r²SCAN+rVV10 predicts that H-passivated Si(110) (one H per top Si atom) in which 9.6 H/nm² have been swapped for I (1.25 nm² surface cell) (remark: a rebuilt layer, which a real surface needn't reach; from a provisional projection) has an average back-bond ICOHP to Si before surface modification (bonds that stay intact, surface Si that receives 1 added I) of -5.56 eV and a final-state average ICOHP of the unbroken back bonds to Si of surface Si atoms having 1 added I neighbours of -5.45 eV.
r²SCAN+rVV10 predicts that initially adsorbate-free CoSi2(111) with an outermost Si-Co-Si trilayer, bearing 0.9 adsorbed O atoms per nm² (1.10 nm² surface cell) (remark: from a provisional projection) has a ⟨ICOHP⟩ of intact Co–Si back bonds, before modification, surface Co sites taking up 1 added O of -2.06 eV and an average Co-Si back-bond ICOHP after surface modification (unbroken bonds, surface Co with 1 added O) of -1.70 eV.